Experimentally, OsO2 (P42/mnm) has a density of 11.37 g/cm³ (294.55 K, brown form) and a cohesive energy of 5.47 eV per atom (heats of formation). When orthorhombic osmium(IV) oxide (OsO2) in Pbcn is calculated with r2SCAN meta-GGA, the crystallographic density D_x is 11.90 g cm⁻³, the formation energy with respect to competing phases is 34 meV/atom, the atomization energy per atom is 5.61 eV atom⁻¹ and the density of states at the Fermi level is 0.37 per eV per atom.
When tetragonal Sm4Si2O7Se3 in I4_1/amd is calculated with r2SCANh, the crystallographic density D_x is 6.54 g cm⁻³ and the formation energy with respect to competing phases is 0 meV/atom.
We ran Boltzmann equation in PET-MAD, on a structure that the potential relaxed and DFT didn't on trigonal MgGeTeO6 in P312 (temperature: 300) and found that its wave-like tunneling fraction of κ_L at 300 K from the Boltzmann transport equation with a machine learning potential is 2.00 %, its four-phonon scattering fraction for heat-carrying phonons at 300 K (BTE, MLIP) is 3.5 %, its κ-weighted median phonon MFP (MLIP, BTE, 300 K) is 48.6 nm, its κ_ph(300 K) along a from Boltzmann transport with a machine-learned force field is 15.02 W m-1 K-1, its b-axis lattice thermal conductivity at 300 K (machine-learned interatomic potential, phonon BTE) is 15.02 W m-1 K-1 and its MLIP-based BTE lattice thermal conductivity along c at 300 K is 6.82 W m-1 K-1.
When BaCd2Sb2 in Pnma is calculated with r2SCAN meta-GGA, the shear elastic modulus is 18 GPa and the elastic modulus (E) is 46 GPa.
When orthorhombic CoFe5B2 in Pmmm is calculated with r2SCAN meta-GGA, the crystallographic density D_x is 7.52 g cm⁻³, the formation energy with respect to competing phases is 28 meV/atom, the atomization energy per atom is 5.26 eV atom⁻¹ and the density of states at the Fermi level is 0.30 per eV per atom.
When rhombohedral In2Ni3Se2 in R-3m is calculated with r2SCAN meta-GGA, the average volume per atom is 17.1 A^3/atom.
When tetragonal HfPd2S4 in I4_1/a is calculated with r2SCAN meta-GGA, the total magnetic moment per atom is 0.00 Bohr magnetons per atom.
When tetragonal WMgYLiN4 in I-4 is calculated with r2SCAN, for one domain at 0 K, the magnitude of d_33 along [001] is 0.0 pC/N.
We ran r2SCAN meta-GGA on the (0 1 3) surface of orthorhombic PdFe2 in Immm and found that its surface energy γ is 1.84 J/m².
When tetragonal boron monoxide (BO) in I-42d is calculated with r2SCAN meta-GGA, the formation energy per atom is -1.73 eV atom⁻¹.
When orthorhombic HgCu2SiTe4 in Pmn2_1 (temperature: 600, bands: hse06, carriers: holes, doping: 19) is calculated with strained cells' levels (r2SCAN, without spin-orbit coupling), the deformation potential E_def of the valence band is 2.5 eV.
When monoclinic V2Ti4Bi3K3O18 in P2 is calculated with r2SCAN meta-GGA, the maximum local magnetic moment is 0.67 Bohr magnetons, the saturation magnetization is 0.00 T and the E(lowest non-FM order) − E(FM) is -4 meV per magnetic atom.